compound  symmetry  system  method  result
Pb2CdSnTe4  R-3m  -  PET-OMat-S (machine-learned potential)  lowest Γ-point phonon frequency excluding acoustic modes (imaginary reported as negative) 19.63 1/cm
CdHgTe4Zn2  Cm, no. 8  +2% uniaxial strain along [100]  HSE06  volume 32.3 A^3/atom
Ge3Ni4Sn5  P-43m, no. 215  +0.8% uniaxial strain along [001]  r²SCAN  volume 18.4 A^3/atom
Au2Cd2MgY  P-3m1, no. 164  -  mBEEF  electronic density of states near the Fermi level (within about 0.2 eV) 0.423 states/eV per atom